HISS run on H_i near the o-Hf0.5Zr0.5O2(100)/a-Al2O3 interface, 6.4 Å into the orthorhombic Hf0.5Zr0.5O2 from interface 1, bonded to 1 O at charge +1, bonded to 1 Hf + 2 Zr at charge -1, Fermi level at the VBM of orthorhombic Hf0.5Zr0.5O2, against H2 molecules (remark: one site in one model; not checked against measurements) finished: formation energy for a defect charge of +1 = -3.25 eV, formation energy for a defect charge of -1 = 5.83 eV
RPBE on rescaled r2SCAN geometries run on single F atom inserted into amorphous Ta50N32O18, single-cell result, most stable binding site, local environment Ta 2.13, Ta 2.14, N 2.46 Å, without zero-point energy (remark: not checked against measurements; a cell of the glass isn't fully settled; a learned potential made the glass) finished: absorption energy per atom at the most stable site relative to F2 gas = -4.05 eV
r2SCAN run on amorphous oxide with a metal composition of In:Ga:Zn = 4:1:1, In atom (bonded to 6 O; 3.27 Å from the defect) at interstitial H (charge -1; as H on metal; nearest metals Ga at 1.6 Å, In at 2.0 Å, In at 3.1 Å, In at 3.3 Å and In at 3.4 Å) (remark: such values missed their lab check, which had only other elements; a learned potential made the glass; usually not the lowest form at this charge; includes a lasting rearrangement of the glass) finished: indium-115 quadrupolar coupling C_Q = -140 MHz, EFG asymmetry parameter η = 0.39
RPBE//rev-vdW-DF2 run on bond scission in (CH3)2NNH2* to give N(CH3)2* and NH2* on Mo(110) with a pre-existing PF3 adlayer of density 3.6 nm⁻², supercell area of 1.12 nm² finished: transition-state energy relative to the adsorbed reactant = 0.44 eV, change in transition-state energy from the clean surface, with both energies relative to the gas = 0.05 eV